DFT results

Q: What does r2SCAN+rVV10 give for the band of the Sn-O stretch of OH bonded to Sn (the lower in wavenumber of 2 such; one mode per cell) at the reacting site before the step Sn-O-H* + HfCl4 → Sn-O-HfCl3* + HCl (earlier: SnCl4 binds at O-H and loses Cl as HCl, then H2O replaces the grafted group's Cl with OH, releasing HCl (three times)) on Q³ α-cristobalite SiO2(101) surface (4.9 SiOH nm⁻²) (computational cell 1.6 nm² in area) (remark: not checked against measurements)?
A: The infrared intensity (per cell, field normal to the surface) is 0.5 km/mol.